| crystal | theory | remark | result |
|---|---|---|---|
| LaGeI bilayer | r2SCAN+rVV10 | this method failed a lab check: normal stiffness | normal interface stiffness (Knn) 31.7 GPa/nm |
| NaNbCl6 bilayer | r2SCAN+rVV10 | this method failed a lab check: normal stiffness | normal interface stiffness (Knn) 32.0 GPa/nm |
| GaSiTe bilayer | r2SCAN+rVV10 | - | normal interface stiffness (Knn) 37.4 GPa/nm; shear-mode force constant per unit area 13.0 GPa/nm; vertical distance between the layers' facing surface atoms 3.54 angstrom |
| HfZrS6 bilayer | r2SCAN+rVV10 | - | normal interface stiffness (Knn) 63.5 GPa/nm; shear-mode force constant per unit area 19.0 GPa/nm; vertical distance between the layers' facing surface atoms 3.03 angstrom |
| TaFe2Te2 bilayer | r2SCAN+rVV10 | - | normal interface stiffness (Knn) 54.0 GPa/nm; vertical distance between the layers' facing surface atoms 3.40 angstrom |
| CsHg5Cl11 bilayer | r2SCAN+rVV10 | this method failed a lab check: normal stiffness | normal interface stiffness (Knn) 43.7 GPa/nm |
| FeOCl bilayer | r2SCAN+rVV10 | this method failed a lab check: normal stiffness | normal interface stiffness (Knn) 41.4 GPa/nm |
| bilayer ZrNBr (group 59) | r2SCAN+rVV10 | this method failed a lab check: normal stiffness | normal interface stiffness (Knn) 36.5 GPa/nm |
| SiAs bilayer | r2SCAN+rVV10 | this method failed a lab check: normal stiffness | normal interface stiffness (Knn) 32.8 GPa/nm |